Calculated properties

When Cr₃K₃O₈Ti (space group R3̄m) is calculated with r2SCAN+U shifted to the HSE06 gap, the refractive index at 589 nm (across c) is 2.06 and the refractive index at 589 nm (along c) is 1.87.

When KTP-type AsO₅RbTi is calculated with r2SCAN, the electron mass (along c) is 3.5 m_e, the electron mass (along b) is 12 m_e and the electron mass (along a) is 14 m_e.

We ran r2SCAN on As₂CoNiS₂ (space group P2₁) and found that its plasma frequency is 1.62 eV, its rms Fermi velocity is 2.64 ×10⁵ m/s, its resistivity times mean free path is 56.1 ×10⁻¹⁶ Ω m², its lowest plasma frequency is 1.43 eV, its highest plasma frequency is 1.72 eV and its resistivity times mean free path along best axis is 51.0 ×10⁻¹⁶ Ω m².

We ran HSE06 on CrFrN₂ (space group Fd3̄m) and found that its calculated band gap is 0.00 eV.

We ran r2SCAN on Mg₂RhZn₆ (space group P3̄m1) and found that its resistivity times mean free path along worst axis is 15.0 ×10⁻¹⁶ Ω m².

We ran r2SCAN on Al₃Ga₈In₃ (space group Immm) and found that its bulk modulus is 57 GPa.

When AgAuK₂S₂ (space group C2/m) is calculated with HSE06, the calculated least direct gap is 3.46 eV, the calculated band gap with spin-orbit coupling is 2.97 eV and the calculated least direct gap with spin-orbit coupling is 3.38 eV.

We ran r2SCAN on CrSe₆Y₃ (space group Pnnm) and found that its energy above hull is 22 meV/atom, its cohesive energy is 4.94 eV/atom and its density is 5.72 g/cm³.